Calculated properties

With rev-vdW-DF2//r²SCAN+rVV10, we obtain for the etch step (*O)3Si(SH) + H2O(g) → (*O)2Si(OH)(SH) + *OH (H2O breaking the Si-O back bond) on α-cristobalite SiO2(101) surface with 4.9 single silanols/nm² (1.63 nm² slab model) (remark: r2SCAN+rVV10 missed its lab check on barriers) an E(TS) − E(adsorbed reactants) of 1.70 eV, a transition-state energy relative to the separated reactants of 1.18 eV and an energy barrier for the reverse reaction of 0.25 eV.
With r²SCAN on r²SCAN+rVV10 geometries, we obtain for the reaction Si-O + NH3 → Si-NH2 + H-O of one molecule with one Si-O bond in glassy MgSiO3 (one bond chosen as representative, 1.63 Å long, coordination 4 O at the attacked Si and 2 Si at the leaving O, angle at that O 125°) (remark: barely checked against measurements; a learned potential made the glass; other bonds change too; probably about 0.2 eV too low, to judge by coupled cluster on molecules; the search is unsure in glasses with a metal; includes the molecule's move from another atom, where it may react more easily) a barrier height from the molecule's lowest-energy configuration adjacent to the bond of 3.86 eV.
Calculations on the reaction Ru(cymene)(chd) → Ru(cymene)* + chd (Ru(cymene)(chd) = (1,3-cyclohexadiene)(p-cymene)ruthenium) on a-Al2O3 slab with 7.2 surface OH per nm² (slab cell with a surface area of 1.11 nm²) with ωB97M-V//r²SCAN+rVV10 (remark: r2SCAN+rVV10 missed its lab check on barriers; a lower path may exist; crowded by its periodic images; includes a surface proton's move; one patch of a glass that a learned potential made; the products lie above the transition state; the saddle may be that of another motion; the slab has a lower form) yield an E_TS − E_IS, with the adsorbed state as initial state (IS) of 1.59 eV.
With HSE06-D3(BJ)//r²SCAN+rVV10, we obtain for the reaction C3H9Si* + H2 → C3H10Si + H* at a full inhibitor layer of (dimethylamino)trimethylsilane (bound by SiMe3(NMe2) + H* → SiC3H9* + C2H7N; 2.0 per nm²) on β-Si3N4(0001) with 6.0 × 10¹⁴ cm⁻² OH and 6.0 × 10¹⁴ cm⁻² NH (slab cell with a surface area of 1.50 nm²) (remark: r2SCAN+rVV10 missed its lab check on layers' densities and losses; the slab has a lower form) an E_TS − E_IS, with the adsorbed state as initial state (IS) of 2.65 eV, a transition-state energy relative to the separated reactants of 2.61 eV, an energy of the adsorbed products relative to the separated reactants of 0.94 eV, a reaction energy between isolated reactants and isolated products of 1.44 eV and a by-product desorption energy of 0.50 eV.
Calculations on the reaction RuCpEt(CO)2 → Ru(C5H5)(CO)2* + Et* (RuCpEt(CO)2 = dicarbonyl(cyclopentadienyl)(ethyl)ruthenium) on Cu(111) (clean surface) (slab cell with a surface area of 0.88 nm²) with r²SCAN+rVV10 (remark: this method missed its lab check on barriers; a lower path may exist; the saddle may be that of another motion) yield an E_TS − E_IS, with the adsorbed state as initial state (IS) of 0.95 eV and a transition-state energy relative to the separated reactants of 0.10 eV.
Calculations on the reaction SiMe3(NMe2) → SiMe3* + NMe2* (dissociative adsorption) on adsorbate-free (10-10) surface of wurtzite-type ZnO (lateral cell area of 1.34 nm²) with RPBE//r²SCAN+rVV10 (remark: r2SCAN+rVV10 missed its lab check on barriers) yield a surface reaction barrier from the adsorbed reactant, E_act of 1.00 eV and a transition-state energy relative to the separated reactants of 0.88 eV.
Calculations on the reaction H* + H* → H2(g) (recombinative desorption) at two neighbouring atoms of a step's edge (Si-H and Si-H) on H-covered Si(001)-2×1 with unrebonded SB steps (lateral cell area of 4.73 nm²) with HSE06-D3(BJ)//r²SCAN+rVV10 (remark: r2SCAN+rVV10 missed its lab check on barriers; a spin crossing wasn't calculated) yield a barrier height of 2.39 eV and a maximum uphill energy along the full pathway through desorption, from any state to any later one of 2.39 eV.
With HSE06-D3(BJ)//r²SCAN+rVV10, we obtain for the reaction O-H* + Mo(cht)(CO)3 → O-Mo(CO)3(cht·H)* (Mo(cht)(CO)3 = tricarbonyl(cycloheptatriene)molybdenum) on a-TiO2 slab with 4.1 surface OH per nm² (slab cell with a surface area of 1.46 nm²) (remark: r2SCAN+rVV10 missed its lab check on barriers; one patch of a glass that a learned potential made) an E_TS − E_IS, with the adsorbed state as initial state (IS) of 0.98 eV and a transition-state energy relative to the separated reactants of -0.27 eV.
With rev-vdW-DF2//r²SCAN+rVV10, we obtain for the etch step (*Ge)2GeCl2 → the surface without it + GeCl2(g) (GeCl2 leaving; once the site has reacted with 1 HCl) on Cl-terminated Ge(111) with one Cl per top-layer Ge atom (A = 1.25 nm² per surface cell) (remark: r2SCAN+rVV10 missed its lab check on barriers; includes the strain of a crowded layer) an activation energy barrier of 0.38 eV, a reverse barrier height referenced to the adsorbed products of 0.31 eV and an effective activation energy E_a,eff (largest uphill climb from any state to a later one, desorption included) of 0.51 eV.
With optB88-vdW//r²SCAN+rVV10, we obtain for the reaction [C5H7O2]* + Mo(C6H6)2 → [C5H7O2]Mo(C6H6)* + C6H6 at a full inhibitor layer of acetylacetone (enol) (bound by Hacac → C5H7O2* + ½ H2; 3.4 per nm²) on TiN(100) (clean surface) (slab cell with a surface area of 1.78 nm²) (remark: not checked against measurements; a higher saddle may lie on the way; a spectator ligand has slipped on or left its metal; an unconfirmed saddle; its electronic state is in doubt) an E_TS − E_IS, with the adsorbed state as initial state (IS) of 3.99 eV.
With RPBE//r²SCAN+rVV10, we obtain for the etch step *MoO + *O → MoO2(g) (the Mo is an adatom, and takes O from the terrace) on Mo(110) with a terrace O density of 3.6 per nm² (A = 1.12 nm² per surface cell) (remark: not checked against measurements) an activation energy barrier of 0.33 eV and a reverse barrier height referenced to the adsorbed products of 0.44 eV.
With RPBE//r²SCAN+rVV10, we obtain for the etch step (*Si)2Ge(OH)2 + H2O(g) → (*Si)Ge(OH)3 + *SiH (H2O breaking the Ge-Si back bond; once the site has reacted with 1 H2O) on (2×1)-reconstructed Si0.5Ge0.5(100) surface with each dimer atom terminated by one hydrogen atom (central Ge with r(Ge–O) = 1.79, 1.80 Å and r(Ge–Si) = 2.40, 2.41 Å before reaction, scissile bond 2.41 Å, A_cell = 1.22 nm²) (remark: r2SCAN+rVV10 missed its lab check on barriers; one random arrangement of the alloy) an E(TS) − E(adsorbed reactants) of 1.68 eV, a transition-state energy relative to the separated reactants of 1.48 eV and an energy barrier for the reverse reaction of 1.07 eV.
With r²SCAN+rVV10, we obtain for the reaction N-H* + SiMe3(NMe2) → N-SiMe3* + HNMe2 (SiMe3(NMe2) = (dimethylamino)trimethylsilane) on aminated m-HfO2(001) with 3.8 bridging NH2/nm² and 3.8 bridging OH/nm² (slab cell with a surface area of 1.06 nm²) (remark: this method missed its lab check on barriers; a lower path may exist; the slab has a lower form) an E_TS − E_IS, with the adsorbed state as initial state (IS) of 1.54 eV and a transition-state energy relative to the separated reactants of 0.82 eV.
Calculations on the ligand transfer Cl* + Sn(acac)2 → acac* + SnCl(acac), which hands acac to a top Mg atom (originally bonded to 5 Cl) on MgCl2 (10-14) (A = 1.56 nm² per surface cell) with RPBE//r²SCAN+rVV10 (remark: r2SCAN+rVV10 missed its lab check on barriers; a lower path may exist) yield a forward activation barrier starting from the adsorbed reactant of 0.80 eV, a transition-state energy relative to the separated reactants of 0.62 eV, an E_a,reverse relative to an intermediate of 0.29 eV and an effective activation energy E_a,eff (largest uphill climb from any state to a later one, desorption included) of 0.80 eV.
Calculations on the reaction MoF6 → MoF5* + F* (dissociative adsorption) on clean ruthenium (0001) surface (lateral cell area of 1.01 nm²) with r²SCAN+rVV10 (remark: this method missed its lab check on barriers; a barrierless path may exist) yield a surface reaction barrier from the adsorbed reactant, E_act of 0.05 eV, a transition-state energy relative to the separated reactants of -2.28 eV, an activation energy for the back reaction of 0.47 eV and an overall activation energy, largest rise from any state to a later one of 0.05 eV.
With RPBE//r²SCAN+rVV10, we obtain for the reaction InCH3(g) + NH2* → NH(InH(CH3))* (insertion in a surface bond) at a surface Ga atom on otherwise hydrogen-covered GaN(0001) surface (75% H coverage of the top-layer atoms, H bonded to a neighbouring Ga, lateral cell area 1.05 nm²) (remark: not checked against measurements; the surface rearranged as it relaxed) a surface reaction barrier from the adsorbed reactant, E_act of 2.91 eV, a transition-state energy relative to the separated reactants of 1.17 eV and an activation energy for the back reaction of 1.69 eV.